First-principles data

## Fe2AsCl, 2D form, uniaxial strain of -0.8% parallel to the shortest primitive vector
GGA-PBEsol results
remark: doubtful
work function: 5.27 eV

## monoclinic SbAlP2 (Cm, #8)
GGA-PBEsol results
mean distance from the Sb site to its 4 nearest neighbours: 2.747 Å

## tetragonal barium tin lead oxide Ba2SnPbO6 (I4/m, #87)
r²SCAN results
remark: doubtful
mean electronic relative permittivity: 5.486
long-wavelength refractive index (mean over directions): 2.342

## orthorhombic MnCoPtNi intermetallic (Pmmm, #47)
SevenNet-0 (machine-learned potential) results
shear modulus (Hill average): 54.02 GPa
Young's modulus (Hill average): 138.1 GPa

## orthorhombic potassium cobalt zinc fluoride K4CoZn3F12 (Cmmm, #65)
PBE+U results
magnetic moment: 0.15 μB/atom

## Ge6SSe2Te3 (C2/m), at 3 GPa
GGA-PBE results
longest distance from Se to its first shell of neighbours: 2.804 Å
change in volume: -4.919 %

## tetragonal indium gallium aluminum nitride InGaAl2N4 (P-42m, #111)
GGA-PBEsol results
lowest optical phonon at the zone centre (negative if imaginary): 152.9 cm⁻¹
mean electronic relative permittivity: 5.712

## hexagonal ordered GaTe0.5Se0.5 (P-6m2, #187)
rVV10 results
remark: without LO-TO splitting
highest zone-center phonon: 275 cm-1

## orthorhombic hafnium titanium nitride HfTiN (Cmmm, #65), +3% biaxial strain in (001), no Poisson relaxation
GGA-PBEsol results
mean distance to the nearest neighbour: 2.156 Å
shortest distance from Hf to its first shell of neighbours: 2.231 Å
longest distance from Hf to its first shell of neighbours: 2.262 Å

## tetragonal Li2Fe2PAs (P4mm, #99), +3% biaxial strain in (110), no Poisson relaxation
GGA-PBEsol results
mean distance to the nearest neighbour: 2.406 Å
shortest distance from Li to its first shell of neighbours: 2.728 Å

## rhombohedral GeSi13 (R3m, #160)
GFN1-xTB (tight binding) results
elastic constant C13: 45.30 GPa
elastic constant C33: 159.2 GPa
elastic constant C44: 40.87 GPa
Poisson's ratio (Hill average): 0.268
Vickers hardness (empirical estimate): 6.919 GPa
longitudinal speed of sound in a polycrystal: 7.843 km/s

## TlSe-type InGaSe2 (I4/mcm), -1.5% biaxial strain in the (100) plane
mBJ results
calculated band gap: 0.20 eV